Simulation summary

crystal; case; functional; remark; single stable charge state over the full range of E_F in the Si gap [e]
interstitial O near the interface of SiO2 on Si(001) (model 2); 1.5 Å into the Si from interface 1, bonded to 2 Si at charge 0; HSE06; "one site in one model; shallow levels aren't counted"; 0.00
N on Si's site with added H near the interface of Si3N4 on Si(001); 2.1 Å into the Si from interface 1; r²SCAN; "one site in one model; shallow levels aren't counted; includes a wider rearrangement of the stack"; 0.00
interstitial O near the interface of HfO2/SiO2 on Si(001); 0.9 Å into the amorphous HfO2 from interface 2, the first interface of SiO2 with HfO2, bonded to 1 Hf + 1 O + 1 Si at charge 0, bonded to 1 Hf + 2 Si at charge -2; r²SCAN; "one site in one model; shallow levels aren't counted; includes a wider rearrangement of the stack; the defect moves or rebonds away from this site; its depth differs with its charge"; -2
B on the Si site near the interface of Si4O5N2 on Si(001); 7.7 Å from interface 1 on the Si side; HSE06; "one site in one model; shallow levels aren't counted"; -1